Computed values

Task: estimate the r2SCAN + spin-orbit coupling result for hole-type charge carriers in ThGeO4 (thorium orthogermanate) (space group I41/a).
Answer: maximum power factor per unit relaxation time (PF/τ) at 300 K 28 ×10¹⁰ W/(m K² s), maximum power factor per unit relaxation time (PF/τ) at 600 K 33 ×10¹⁰ W/(m K² s) and maximum power factor per unit relaxation time (PF/τ) at 900 K 34 ×10¹⁰ W/(m K² s)

Task: estimate the r2SCAN+U result for KV(HPO3)2 (space group Cmc21) (at T = 300 K).
Answer: phonon frequency at which cumulative κ_lat reaches 50% of the total 79 cm⁻¹ and phonon frequency at which cumulative κ_lat reaches 90% of the total 224 cm⁻¹

Task: estimate the HSE06 + spin-orbit coupling result for n-type carriers in BaYAgSe2S (space group Cmcm).
Answer: thermoelectric power at 300 K and a carrier density of 1e+18 cm⁻³ -430 μV/K, thermoelectric power at 300 K and a carrier density of 1e+19 cm⁻³ -238 μV/K, thermoelectric power at 300 K and a carrier density of 1e+20 cm⁻³ -84 μV/K and thermoelectric power at 300 K and a carrier density of 1e+21 cm⁻³ -23 μV/K

Task: estimate the HSE06 + spin-orbit coupling result for electrons in Ba2LaTaO6 (space group P21/c).
Answer: thermoelectric power at 600 K and a carrier density of 1e+18 cm⁻³ -670 μV/K, thermoelectric power at 600 K and a carrier density of 1e+19 cm⁻³ -472 μV/K, thermoelectric power at 600 K and a carrier density of 1e+20 cm⁻³ -279 μV/K and thermoelectric power at 600 K and a carrier density of 1e+21 cm⁻³ -121 μV/K